DFT results

| Formula | Space group | Theory | Result |
|---|---|---|---|
| Ag2MgSnTe4 | I-4 | r²SCAN+rVV10 | elastic stiffness C16 -0.2 GPa |
| Cr2AsN | Pmmn | r2SCAN | elastic stiffness C44 134 GPa; elastic stiffness C55 103 GPa; elastic stiffness C66 106 GPa |
| monoclinic Co4Al13 | C2/m | r2SCAN | elastic stiffness C11 258 GPa; elastic stiffness C12 93.8 GPa; elastic stiffness C13 68.0 GPa; elastic stiffness C22 216 GPa; elastic stiffness C23 65.1 GPa; elastic stiffness C33 262 GPa |
| Au4Sb | I4/m | r2SCAN | elastic stiffness C16 3.8 GPa |
| TaNi2Te2Se | P2_1/m | r²SCAN+rVV10 | elastic stiffness C44 35.5 GPa; elastic stiffness C55 19.2 GPa; elastic stiffness C66 14.4 GPa; elastic stiffness C15 2.6 GPa; elastic stiffness C25 8.5 GPa; elastic stiffness C35 29.6 GPa |
| AlGeSe3 | P-31m | r²SCAN+rVV10 | elastic stiffness C11 134 GPa; elastic stiffness C12 35.9 GPa; elastic stiffness C13 8.1 GPa; elastic stiffness C33 32.0 GPa; elastic stiffness C44 5.1 GPa; elastic stiffness C15 2.4 GPa |
| NiCo3(PO4)4 | Pm | r²SCAN+U | elastic stiffness C44 58.8 GPa; elastic stiffness C55 56.9 GPa; elastic stiffness C66 46.6 GPa; elastic stiffness C15 1.2 GPa; elastic stiffness C25 -3.6 GPa; elastic stiffness C35 -3.6 GPa |
| Ba3Mg8Zn3 | Immm | r2SCAN | elastic stiffness C11 58.4 GPa; elastic stiffness C12 17.4 GPa; elastic stiffness C13 18.2 GPa; elastic stiffness C22 30.8 GPa; elastic stiffness C23 16.0 GPa; elastic stiffness C33 54.6 GPa |